First-principles data

Compound; Space group; System; Method; Result
cesium niobium oxide Cs3NbO8; I-42m; -; DFT (LDA); theoretical VBM–CBM gap 2.8 eV
GaAlYLaO6; R3; -1.5% biaxial strain in the (0001) plane; PBE0@PBE; theoretical VBM–CBM gap 7.3 eV
HgCd2SeTe2; P3m1; -0.75% biaxial strain in the (0001) plane; Stillinger-Weber (force field); "total energy per atom referenced to zero strain 0.966 meV/atom; average of the two in-plane principal stresses (tension taken as positive) -0.645 GPa"
titanium molybdenum sulfide TiMoS4; P-6m2; at 6 GPa; DFT (LDA); electronic DOS g(EF) 0.303 states/eV per atom